Computed values

* Y₅Zn₂Te₂ (Cmce, #64): r2SCAN+rVV10 elastic stiffness C11 114 GPa, elastic stiffness C12 39.4 GPa, elastic stiffness C13 36.6 GPa, elastic stiffness C22 113 GPa, elastic stiffness C23 43.0 GPa, elastic stiffness C33 99.2 GPa